First-principles data

surface step CH3CH2C(O)CCHC* + O* → CH3CHC(O)CCHC* + OH* on the (110) face of molybdenum by harmonic transition-state theory on rev-vdW-DF2 (remark: this method missed its lab check on barriers) -> log10 of the forward rate constant in s⁻¹ (200 °C, per site at unit coverages) -0.4, log10 of the forward rate constant in s⁻¹ (300 °C, per site at unit coverages) 1.9, log10 of the forward rate constant in s⁻¹ (400 °C, per site at unit coverages) 3.5, log10 of the backward rate constant in s⁻¹ (300 °C, per site at unit coverages) 10.2
surface step CH2C(CH2)CHO* + O* → CH2C(CH2)CO* + OH* on the (0001) face of ruthenium by harmonic transition-state theory on r2SCAN+rVV10//rev-vdW-DF2 (remark: the same calculation in rev-vdW-DF2 missed its lab check on barriers) -> log10 of the forward rate constant in s⁻¹ (200 °C, per site at unit coverages) -2.6, log10 of the forward rate constant in s⁻¹ (300 °C, per site at unit coverages) 0.2, log10 of the forward rate constant in s⁻¹ (400 °C, per site at unit coverages) 2.2, log10 of the backward rate constant in s⁻¹ (300 °C, per site at unit coverages) 4.2
reaction Rh(hfac)(CO)2* → Rh(hfac)(CO)* + CO* on Rh(211), hfac: hexafluoroacetylacetonate by harmonic transition-state theory on r2SCAN+rVV10//rev-vdW-DF2 (remark: the same calculation in rev-vdW-DF2 missed its lab check on barriers; the slab's lower magnetic state isn't used) -> log10 of the forward rate constant in s⁻¹ (200 °C) 12.3, log10 of the forward rate constant in s⁻¹ (300 °C) 12.3, log10 of the forward rate constant in s⁻¹ (400 °C) 12.2, log10 of the backward rate constant in s⁻¹ (300 °C, per site at unit coverages) 7.8, log10 of the reaction probability per collision from the gas (300 °C) 0.0